First-principles data

1. amorphous In-Ga-Zn oxide (In:Ga:Zn = 3:1:2), In atom (with a share of the trapped electrons; neighbours O at 2.12, 2.14, 2.30 and 2.37 Å; nearest metal In at 2.87 Å; 1.69 Å from the defect) at an O vacancy holding one H (charge -1; as H on metal; the missing O was bonded to 2 In and 2 Zn; nearest metals In at 1.3 Å, In at 1.7 Å, In at 2.8 Å, Zn at 3.8 Å and Ga at 3.8 Å): HSE06 on r2SCAN geometries (remark: such values missed their lab check, which had only other elements; a learned potential made the glass; metals trap two of the electrons, and in HSE06 such forms are almost never as stable as charge +1) quadrupole coupling constant C_Q of ¹¹⁵In 393 MHz, quadrupolar asymmetry 0.49
2. amorphous In-Ga-Zn-O (In:Ga:Zn = 4:1:1), In atom (bonded to 6 O at 2.07 to 2.38 Å), no defects, quench #4: r2SCAN with semicore states (remark: such values missed their lab check, which had only other elements; a learned potential made the glass) quadrupole coupling constant C_Q of ¹¹⁵In 262 MHz
3. amorphous In-Ga oxide (In:Ga = 3:1), In atom (bonded to 6 O; 3.64 Å from the defect) at an O vacancy (charge +2; the missing O was bonded to 3 In and 1 Ga; nearest metals Ga at 1.9 Å, In at 2.3 Å, In at 2.5 Å, In at 2.5 Å and In at 3.4 Å): LAK on r2SCAN geometries (remark: such values missed their lab check, which had only other elements; a learned potential made the glass; includes a lasting rearrangement of the glass) quadrupole coupling constant C_Q of ¹¹⁵In 66 MHz
4. non-crystalline InGaZnO4, In atom (bonded to 6 O; 2.97 Å from the defect) at interstitial H (charge +1; as a hydroxyl; nearest metals Zn at 2.5 Å, In at 2.6 Å, Ga at 3.0 Å, In at 3.0 Å and In at 3.2 Å): r²SCAN (remark: such values missed their lab check, which had only other elements; a learned potential made the glass; includes a lasting rearrangement of the glass) quadrupole coupling constant C_Q of ¹¹⁵In -161 MHz, quadrupolar asymmetry 0.70
5. amorphous In-Ga-Zn-O (In:Ga:Zn = 2:1:1), In atom (bonded to 5 O at 2.04 to 2.27 Å), no defects, quench #6: r2SCAN with semicore states (remark: such values missed their lab check, which had only other elements; a learned potential made the glass) quadrupole coupling constant C_Q of ¹¹⁵In 211 MHz
6. amorphous In-Ga-Zn oxide (In:Ga:Zn = 3:1:1), In atom (bonded to 5 O at 2.09 to 2.21 Å), defect-free, quenched sample 4: HSE06 on r2SCAN geometries (remark: such values missed their lab check, which had only other elements; a learned potential made the glass) quadrupole coupling constant C_Q of ¹¹⁵In 240 MHz
7. amorphous In-Ga-Zn-O (In:Ga:Zn = 2:1:3), In atom (with a share of the trapped electrons; neighbours O at 2.12, 2.23, 2.29 and 2.51 Å; H at 2.33 Å; nearest metal In at 2.98 Å; 2.1 Å from the defect) at an O vacancy holding one H (charge -1; as H on metal; the missing O was bonded to 2 In and 1 Zn; nearest metals Zn at 1.8 Å, In at 2.1 Å, In at 2.3 Å, In at 3.3 Å and In at 3.4 Å): LAK on r2SCAN geometries (remark: such values missed their lab check, which had only other elements; a learned potential made the glass; metals trap two of the electrons, and in HSE06 such forms are almost never as stable as charge +1; includes a lasting rearrangement of the glass; the sign means little, as η is near 1) quadrupole coupling constant C_Q of ¹¹⁵In -241 MHz, quadrupolar asymmetry 0.97
8. amorphous In-Ga-Zn oxide (In:Ga:Zn = 1:3:2), In atom (neighbours O at 1.96, 2.08, 2.10 and 2.14 Å; nearest metal Ga at 3.14 Å; 2.45 Å from the defect) at an O vacancy (charge +2; the missing O was bonded to 1 In, 1 Ga and 2 Zn; nearest metals In at 2.4 Å, Zn at 2.5 Å, Zn at 2.8 Å, Ga at 3.0 Å and Ga at 3.3 Å): HSE06 on r2SCAN geometries (remark: such values missed their lab check, which had only other elements; a learned potential made the glass) quadrupole coupling constant C_Q of ¹¹⁵In -316 MHz, quadrupolar asymmetry 0.46
9. amorphous In-Zn-O with In:Zn = 2:1, In atom (bonded to 6 O at 2.13 to 2.25 Å), no defects, quench #2: LAK on r2SCAN geometries (remark: such values missed their lab check, which had only other elements; a learned potential made the glass) quadrupole coupling constant C_Q of ¹¹⁵In 155 MHz
10. amorphous In-Ga-Zn-O (In:Ga:Zn = 1:1:4), In atom (bonded to 5 O; 3.75 Å from the defect) at an O vacancy holding one H (charge -1; as H on metal; the missing O was bonded to 4 Zn; nearest metals Zn at 1.5 Å, Zn at 1.7 Å, In at 2.1 Å, Zn at 2.7 Å and Zn at 3.3 Å): r²SCAN (remark: such values missed their lab check, which had only other elements; a learned potential made the glass; it may ionize in a larger cell; metals trap two of the electrons, and in HSE06 such forms are almost never as stable as charge +1) quadrupole coupling constant C_Q of ¹¹⁵In 200 MHz, quadrupolar asymmetry 0.27
11. amorphous In-Ga-Zn-O (In:Ga:Zn = 3:2:1), In atom (bonded to 5 O at 2.07 to 2.23 Å), no defects, quench #1: r2SCAN with semicore states (remark: such values missed their lab check, which had only other elements; a learned potential made the glass; the sign means little, as η is near 1) quadrupole coupling constant C_Q of ¹¹⁵In 278 MHz
12. amorphous In-Ga-Zn-O (In:Ga:Zn = 10:1:1), In atom (bonded to 6 O; 2.66 Å from the defect) at interstitial H (charge -1; as a hydroxyl; nearest metals In at 2.6 Å, Ga at 2.7 Å, In at 2.7 Å, In at 2.7 Å and In at 2.8 Å): HSE06 on r2SCAN geometries (remark: such values missed their lab check, which had only other elements; a learned potential made the glass; it may ionize in a larger cell; metals trap two of the electrons, and in HSE06 such forms are almost never as stable as charge +1) quadrupole coupling constant C_Q of ¹¹⁵In 213 MHz
13. amorphous In-Zn-O with In:Zn = 1:1, In atom (bonded to 5 O; 2.16 Å from the defect) at an O vacancy (charge 0; the missing O was bonded to 4 In; nearest metals In at 1.7 Å, In at 2.2 Å, In at 2.3 Å, In at 2.6 Å and Zn at 3.1 Å): LAK on r2SCAN geometries (remark: such values missed their lab check, which had only other elements; a learned potential made the glass; includes a lasting rearrangement of the glass; the sign means little, as η is near 1) quadrupole coupling constant C_Q of ¹¹⁵In 119 MHz
14. amorphous In-Ga-Zn oxide (In:Ga:Zn = 2:1:2), In atom (bonded to 6 O at 2.09 to 2.46 Å), defect-free, quenched sample 2: LAK on r2SCAN geometries (remark: such values missed their lab check, which had only other elements; a learned potential made the glass) quadrupole coupling constant C_Q of ¹¹⁵In 257 MHz
15. non-crystalline In2O3, In atom (bonded to 5 O; 3.40 Å from the defect) at an O vacancy (charge 0; the missing O was bonded to 3 In; nearest metals In at 1.8 Å, In at 1.8 Å, In at 2.5 Å, In at 3.4 Å and In at 3.7 Å): HSE06 on r2SCAN geometries (remark: such values missed their lab check, which had only other elements; a learned potential made the glass) quadrupole coupling constant C_Q of ¹¹⁵In -276 MHz
16. amorphous In-Ga-Zn-O (In:Ga:Zn = 4:2:3), In atom (bonded to 5 O; 3.70 Å from the defect) at an O vacancy holding one H (charge +1; as H on metal; the missing O was bonded to 1 In, 1 Ga and 2 Zn; nearest metals Zn at 1.8 Å, Zn at 2.1 Å, In at 2.5 Å, Ga at 2.9 Å and Zn at 3.4 Å): r²SCAN (remark: such values missed their lab check, which had only other elements; a learned potential made the glass; the sign means little, as η is near 1) quadrupole coupling constant C_Q of ¹¹⁵In 148 MHz, quadrupolar asymmetry 0.94
17. amorphous In-Ga-Zn oxide (In:Ga:Zn = 5:1:3), In atom (bonded to 5 O; 3.37 Å from the defect) at interstitial H (charge +1; as a hydroxyl; nearest metals Zn at 2.4 Å, In at 2.5 Å, In at 2.8 Å, In at 3.0 Å and In at 3.1 Å): LAK on r2SCAN geometries (remark: such values missed their lab check, which had only other elements; a learned potential made the glass) quadrupole coupling constant C_Q of ¹¹⁵In 389 MHz
18. amorphous In-Ga-Zn-O (In:Ga:Zn = 1:1:2), In atom (bonded to 5 O; 3.14 Å from the defect) at an O vacancy holding one H (charge +1; as H on metal; the missing O was bonded to 2 In and 2 Zn; nearest metals Zn at 1.8 Å, In at 2.1 Å, In at 2.3 Å, Zn at 2.5 Å and In at 3.1 Å): LAK on r2SCAN geometries (remark: such values missed their lab check, which had only other elements; a learned potential made the glass) quadrupole coupling constant C_Q of ¹¹⁵In -186 MHz
19. amorphous In-Ga-Zn-O (In:Ga:Zn = 2:2:1), In atom (with a share of the trapped electrons; neighbours O at 2.11, 2.14 and 2.15 Å; nearest metal Zn at 2.52 Å; 3.75 Å from the defect) at interstitial H (charge -1; as a hydroxyl; nearest metals Ga at 2.7 Å, Zn at 2.7 Å, In at 2.9 Å, In at 2.9 Å and In at 3.1 Å): HSE06 on r2SCAN geometries (remark: such values missed their lab check, which had only other elements; a learned potential made the glass; metals trap two of the electrons, and in HSE06 such forms are almost never as stable as charge +1) quadrupole coupling constant C_Q of ¹¹⁵In 319 MHz, quadrupolar asymmetry 0.49
20. amorphous In-Ga-Zn-O (In:Ga:Zn = 1:3:6), In atom (bonded to 5 O at 2.06 to 2.21 Å), no defects, quench #3: r2SCAN with semicore states (remark: such values missed their lab check, which had only other elements; a learned potential made the glass) quadrupole coupling constant C_Q of ¹¹⁵In 282 MHz
21. amorphous In-Ga-O with In:Ga = 2:1, In atom (bonded to 5 O at 2.07 to 2.43 Å), no defects, quench #1: r²SCAN (remark: such values missed their lab check, which had only other elements; a learned potential made the glass) quadrupole coupling constant C_Q of ¹¹⁵In -209 MHz, quadrupolar asymmetry 0.69
22. amorphous In-Ga-Zn-O (In:Ga:Zn = 2:3:1), In atom (with a share of the trapped electrons; neighbours O at 2.19, 2.21, 2.22 and 2.33 Å; nearest metal In at 3.25 Å; 2.2 Å from the defect) at an O vacancy (charge 0; the missing O was bonded to 2 In and 1 Ga; nearest metals In at 2.2 Å, In at 2.3 Å, Ga at 2.9 Å, In at 3.0 Å and Zn at 3.4 Å): HSE06 on r2SCAN geometries (remark: such values missed their lab check, which had only other elements; a learned potential made the glass; it may ionize in a larger cell) quadrupole coupling constant C_Q of ¹¹⁵In 105 MHz, quadrupolar asymmetry 0.43